crystal  system  method  remark  result
hydroxylated α-cristobalite SiO2(101) with 4.9 single silanols per nm²  reaction O-SiH2(NEt2)* + H → O-SiH(NEt2)* + H2 (hydrogen abstraction by a radical; following O-H* + SiH2(NEt2)2 → O-SiH2(NEt2)* + HNEt2; the grafted Si is bonded to one O of the surface), periodic surface cell, 1.63 nm²  RPBE//r²SCAN+rVV10  not checked against measurements  ΔE_ads before reaction (negative if bound) 0.09 eV; overall reaction energy, from separated reactants to separated products -0.70 eV; pre-desorption reaction energy, from separated reactants to adsorbed products -0.67 eV; desorption energy of the gas-phase product -0.03 eV
Si(110), with one F on each top Si atom  etch step (*Si)(*SiF)2SiF + HF(g) → (*Si)(*SiF)SiF2 + *SiHF (HF breaking the Si-Si chain bond), 1.25 nm² cell  RPBE//r²SCAN+rVV10  not checked against measurements  energy of adsorption before reaction (negative = favourable) 0.06 eV; reaction energy from separated reactants to product 0.41 eV
adsorbate-free amorphous HfO2  etch step *HfBr2 + HBr(g) → *HfBr2-Br + H (on 1 O) (HBr splitting its H-Br bond; once the site has reacted with 2 HBr), 1.19 nm^2 surface supercell  RPBE//r²SCAN+rVV10  not checked against measurements; one patch of a glass that a learned potential made  adsorption energy of the reactant in the initial state, negative when bound -0.23 eV
bare Rh(111)  reaction Ni(CO)4 → Ni(CO)3* + CO* (dissociative adsorption), 0.99 nm² cell  RPBE//r²SCAN+rVV10  not checked against measurements; its electronic state is in doubt; r2SCAN+rVV10's magnetism here may be an artefact  ΔE_ads before reaction (negative if bound) -1.88 eV; reaction energy relative to the separated reactants -2.17 eV
(100) surface of Si0.5Ge0.5 in the 2×1 reconstruction with one Cl at each end of every dimer  etch step (*Ge)2(*GeCl)SiCl + HCl(g) → (*Ge)2SiCl2 + *GeHCl (HCl breaking the Si-Ge dimer bond), at the Si atom initially bonded to one Cl (2.04 Å) and three Ge (2.38, 2.39, 2.46 Å), 2.46 Å bond cleaved, 1.22 nm² surface cell  r²SCAN+rVV10  not checked against measurements; one random arrangement of the alloy  energy of adsorption before reaction (negative = favourable) -0.17 eV; reaction energy from separated reactants to product -0.13 eV
beta-Si3N4 (0001) surface, 6.0 NH2/nm² + 6.0 NH/nm²  reaction N-Hf(C5H5)(NMe2)2* + N2H4 → N-Hf(C5H5)(NMe2)(NHNH2)* + HNMe2 (co-reactant's ligand exchange; following N-H* + HfCp(NMe2)3 → N-Hf(C5H5)(NMe2)2* + HNMe2; the grafted Hf is bonded to one NH of the surface), periodic surface cell, 1.50 nm²  HSE06-D3(BJ)//r²SCAN+rVV10  not checked against measurements  ΔE_ads before reaction (negative if bound) -0.50 eV; overall reaction energy, from separated reactants to separated products -0.08 eV; energy change from the separated reactants to the separated products, at the energetically preferred site found -0.38 eV; pre-desorption reaction energy, from separated reactants to adsorbed products 0.03 eV; desorption energy of the gas-phase product -0.11 eV
clean Si–Co–Si-terminated CoSi2(111)  etch step Cl2(g) → 2 Cl (each on 1 Co and 1 Si) (Cl2 breaking its Cl-Cl bond), 1.10 nm^2 surface supercell  rev-vdW-DF2//r²SCAN+rVV10  not checked against measurements  adsorption energy of the reactant in the initial state, negative when bound -0.22 eV; reaction energy from the separated reactants to the product -3.72 eV
bare rutile TiO2(110)  etch step F2(g) → F (on 1 O) + F (on 1 Ti) (F2 breaking its F-F bond), 1.15 nm² cell  HSE06-D3(BJ)//r²SCAN+rVV10  not checked against measurements; sensitive to the slab's thickness  adsorption energy of the reactant in the initial state, negative when bound -0.14 eV; reaction energy from the separated reactants to the product -2.55 eV
unpassivated W(110) surface  reaction aniline → NHPh* + H* (dissociative adsorption), periodic surface cell, 1.13 nm²  RPBE//r²SCAN+rVV10  not checked against measurements  ΔE_ads before reaction (negative if bound) -1.34 eV; reaction energy relative to the separated reactants -1.46 eV; reaction energy at the most stable site found, from separated reactants to product -1.76 eV
fluorinated β-Ga2O3(010), with 2.9 terminal F and 8.7 bridging F per nm²  etch step HF(g) → F (on 1 Ga) + H (on 1 O) (HF splitting its H-F bond, starting over Ga and O), supercell cross-section 1.37 nm²  HSE06-D3(BJ)//r²SCAN+rVV10  not checked against measurements; the surface is metastable, as it has a lower form  energy of adsorption before reaction (negative = favourable) -1.18 eV; reaction energy from separated reactants to product -0.38 eV; energy of the same dissociation (from the separated reactants to its lowest product found, which may be bonded otherwise than in the equation) -0.79 eV
hydroxylated α-Al2O3(0001) with 15.3 bridging OH/nm²  reaction O-H* + AlH3(NEtMe2) → O-AlH2(NEtMe2)* + H2 (first ligand exchange), periodic surface cell, 1.37 nm²  r²SCAN+rVV10  not checked against measurements  ΔE_ads before reaction (negative if bound) -1.14 eV; overall reaction energy, from separated reactants to separated products -1.31 eV; energy change from the separated reactants to the separated products, at the energetically preferred site found -1.85 eV; pre-desorption reaction energy, from separated reactants to adsorbed products -1.41 eV; desorption energy of the gas-phase product 0.09 eV
unpassivated Ir(111) surface  reaction Pt(MeCp)Me3 → C9H15Pt* + H* (dissociative adsorption), periodic surface cell, 1.02 nm²  rev-vdW-DF2//r²SCAN+rVV10  not checked against measurements  ΔE_ads before reaction (negative if bound) -1.03 eV; reaction energy relative to the separated reactants -1.34 eV; reaction energy at the most stable site found, from separated reactants to product -1.41 eV
clean Si(001)-(2×1) with a single subsurface As dopant atom just under the site  reaction BH3(g) → BH2* + H* (dissociative adsorption) at the two atoms of one dimer (bare Si and bare Si), periodic surface cell, 2.36 nm²  rev-vdW-DF2//r²SCAN+rVV10  not checked against measurements  ΔE_ads before reaction (negative if bound) -1.75 eV; reaction energy relative to the separated reactants -1.73 eV
O(2×2)/Ru(0001) (θ = 0.25 ML, hcp hollow)  reaction SiMe3(NMe2) → SiMe3* + NMe2* (dissociative adsorption), periodic surface cell, 1.01 nm²  rev-vdW-DF2//r²SCAN+rVV10  not checked against measurements  ΔE_ads before reaction (negative if bound) -1.02 eV; reaction energy relative to the separated reactants -1.43 eV; reaction energy at the most stable site found, from separated reactants to product -1.83 eV
hydroxylated monoclinic ZrO2(001) surface with a bridging OH density of 7.5 nm⁻²  reaction O-H* + SiMe3(NMe2) → O-SiMe3* + HNMe2 (first ligand exchange), periodic surface cell, 1.07 nm²  ωB97M-V//r²SCAN+rVV10  not checked against measurements  ΔE_ads before reaction (negative if bound) -0.94 eV; overall reaction energy, from separated reactants to separated products -1.10 eV; pre-desorption reaction energy, from separated reactants to adsorbed products -1.54 eV; desorption energy of the gas-phase product 0.44 eV
clean germanium (001) 2×1 surface under an equibiaxial in-plane strain of −1.5%  reaction SiH2Cl2(g) → SiHCl2* + H* (dissociative adsorption) at the two atoms of one dimer (bare Ge and bare Ge), periodic surface cell, 2.48 nm²  rev-vdW-DF2//r²SCAN+rVV10  not checked against measurements  ΔE_ads before reaction (negative if bound) -0.38 eV; reaction energy relative to the separated reactants -1.31 eV
unpassivated Mo(110) surface  reaction TiCl4 → TiCl3* + Cl* (dissociative adsorption), periodic surface cell, 1.12 nm²  rev-vdW-DF2//r²SCAN+rVV10  not checked against measurements  ΔE_ads before reaction (negative if bound) -3.57 eV; reaction energy at the most stable site found, from separated reactants to product -3.55 eV
H-covered, 2×2-reconstructed InP(001) surface  reaction InCH3(g) + H* → InH(CH3)* (insertion in a surface bond) at a surface P atom, one H atom per surface dimer, 1.39 nm² supercell  rev-vdW-DF2//r²SCAN+rVV10  not checked against measurements  ΔE_ads before reaction (negative if bound) -0.72 eV; reaction energy relative to the separated reactants -0.99 eV
clean Si(001)-(2×1) with a single subsurface Sb dopant atom just under the site  reaction GeH4(g) → GeH3* + H* (dissociative adsorption) at the two atoms of one dimer (bare Si and bare Si), periodic surface cell, 2.36 nm²  r²SCAN+rVV10  not checked against measurements  ΔE_ads before reaction (negative if bound) -0.47 eV; reaction energy relative to the separated reactants -2.24 eV
amorphous InGaZnO4 (bare surface)  etch step CF3I(g) → CF3 (on 1 O) + I (on 2 Zn) (CF3I breaking its C-I bond), supercell cross-section 1.16 nm²  r²SCAN+rVV10  not checked against measurements; one patch of a glass that a learned potential made  energy of adsorption before reaction (negative = favourable) -1.06 eV; reaction energy from separated reactants to product -3.02 eV
H-saturated 4H-SiC(0001) with single-bilayer steps  reaction Cl(g) + H* → HCl(g) (abstraction by a radical) at a surface C atom at a step's edge, periodic surface cell, 2.62 nm²  RPBE//r²SCAN+rVV10  not checked against measurements; other bonds change too  ΔE_ads before reaction (negative if bound) -0.37 eV; overall reaction energy, from separated reactants to separated products -0.24 eV; pre-desorption reaction energy, from separated reactants to adsorbed products -0.16 eV; desorption energy of the gas-phase product -0.08 eV
hydroxylated bixbyite Y2O3(111), with 3.1 bridging OH per nm²  reaction O-H* + HfCl4 → O-HfCl3* + HCl (first ligand exchange), 1.94 nm² cell  r²SCAN+rVV10  not checked against measurements  ΔE_ads before reaction (negative if bound) -3.66 eV
clean Si(001)-(2×1) with a single subsurface P dopant atom just under the site  reaction SiH4(g) → SiH3* + H* (dissociative adsorption) at the two atoms of one dimer (bare Si and bare Si), periodic surface cell, 2.36 nm²  RPBE//r²SCAN+rVV10  not checked against measurements  ΔE_ads before reaction (negative if bound) 0.09 eV; reaction energy relative to the separated reactants -1.71 eV
hydroxylated bixbyite In2O3(111), with 3.4 bridging OH per nm²  reaction O-H* + In(acac)3 → O-In(acac)2* + Hacac (first ligand exchange), 1.78 nm² cell  ωB97M-V//r²SCAN+rVV10  not checked against measurements  ΔE_ads before reaction (negative if bound) -2.14 eV; overall reaction energy, from separated reactants to separated products -0.42 eV; energy change from the separated reactants to the separated products, at the energetically preferred site found -1.12 eV; pre-desorption reaction energy, from separated reactants to adsorbed products -1.72 eV; desorption energy of the gas-phase product 1.31 eV